First-principles data

- BaGdAuSe2S (space group Cmcm): r2SCAN+rVV10 calculated Eg (direct) 1.81 eV, calculated electronic band gap Eg with SOC included 1.52 eV